rev-vdW-DF2//r2SCAN+rVV10 run on BF3 adsorbed on Si-CH3-terminated a-SiO2 (4.1 Si-CH3 nm⁻²), coverage 0.69 per nm², intact (remark: not checked against measurements; one small patch, and a learned potential made the glass; at best metastable, as a reacted form is lower in r2SCAN+rVV10) finished: adsorption energy (negative if bound) = -0.30 eV